First-principles data

[ωB97M-V//ωB97X-D3(BJ)] gas-phase DEA channel Ru(C6H6) + e⁻ → Ru⁻ + C6H6 (remark: not checked against measurements; an atom's spin-orbit lowering may be too small): minimum energy thermochemically required for the reaction at 0 K = 0.96 eV
[r²SCAN + T-matrix and Boltzmann transport] wurtzite GaN (P63mc), interstitial Al, charge +3, no free-carrier scattering, averaged over directions (remark: this method missed its lab check on dopants that give free carriers; the defect's scattering is probably a little low): 300 K lattice thermal conductivity at a defect density of 1E17 cm-3 = 239 W m-1 K-1, κL at 300 K with 1 × 10¹⁸ defects/cm³ = 229 W m-1 K-1, kL (300 K, defect conc. 1e19 cm⁻³) = 172 W m-1 K-1, lattice heat conductivity for 1 × 10²⁰ defects per cubic centimetre at 300 K = 76.7 W m-1 K-1
[harmonic transition-state theory on optB88-vdW//rev-vdW-DF2] transfer of one O atom from adsorbed CH3C(O)2CHC(CH3)O to the Ni(111) surface to leave adsorbed acetylacetonate, acac: acetylacetonate (remark: the same calculation in rev-vdW-DF2 missed its lab check on barriers): log10 kf(200 °C) in s⁻¹ = 12.4, log10 kf(300 °C) in s⁻¹ = 12.5, log10 kf(400 °C) in s⁻¹ = 12.6, base-10 logarithm of the per-site reverse rate constant in s⁻¹ at 300 °C and unit coverages = 3.2
[transition-state theory on HSE06-D3(BJ)//r²SCAN+rVV10] amorphous Si3N4 surface with 4.3 NH2 and 4.3 NH groups per nm² after MoO2Br2 reacts with N-H* to form N-MoO2Br* and release HBr, reaction MoO2Br* + H2 → MoHO2* + HBr, A = 1.16 nm², P = 10 Pa (remark: not checked against measurements; its edge-sharing tetrahedra may be unusually reactive; one patch of a glass that a learned potential made; the adsorbed by-product has given its proton to another atom; the precursor's own reaction is doubtful; the slab has a lower form): log10 of the site-normalized net reaction rate in s⁻¹ at 150 °C, with competing channels neglected = -10.7, log10 of the site-normalized net reaction rate in s⁻¹ at 250 °C, with competing channels neglected = -8.1, log10 of the site-normalized net reaction rate in s⁻¹ at 350 °C, with competing channels neglected = -6.4, log10 of the site-normalized net reaction rate in s⁻¹ at 450 °C, with competing channels neglected = -5.2
[harmonic transition-state theory on r²SCAN+rVV10//rev-vdW-DF2] reaction (Cp)* → cyclo[CCHCHCHCH]* + H* on Al/Ni-terminated NiAl(110) precovered with 12.8 Al per nm², simulation cell of 0.94 nm² in the surface plane (remark: the same calculation in rev-vdW-DF2 missed its lab check on clean surfaces' barriers): base-10 logarithm of the per-site reverse rate constant in s⁻¹ at 300 °C and unit coverages = 2.8
[RPBE ΔSCF on r²SCAN+rVV10 geometries] bare Rh(111), Cl atom (bonded to 3 Rh of the surface) of the adsorbed product of the step AlCl3 → AlCl2* + Cl*, coverage 1.01 per nm² (remark: not checked against measurements; the product may have lower forms): Cl 2p3/2 BE shift (after adding the work function of the surface without adsorbates, reference: Cl attached to Al in AlCl3 vapor) = -2.73 eV
[r²SCAN] germanium, substitutional silver, expt. lattice, Q = -3: Ge Bader charge averaged over 4 atoms located 2.4 Å from the center of the defect = 0.07 e, Ge Bader charge averaged over 11 atoms located 4.0 Å from the center of the defect = -0.01 e
[r²SCAN ΔSCF on HSE06 geometries] structural model 2 of SiO2 on (001)-oriented Si, O atom (bonded to 2 Si at 1.59 to 1.84 Å with an angle of 90°; 0.0 Å from the defect's centre; 2.6 Å into the amorphous SiO2 from the interface) at an O dangling bond (backed by one Si) (charge -1; 2.6 Å into the amorphous SiO2 from the interface) in a stack (remark: atoms' shifts narrowly missed their lab check; one small model of the interface): O 1s BE shift vs. the same atom without the defect = -3.08 eV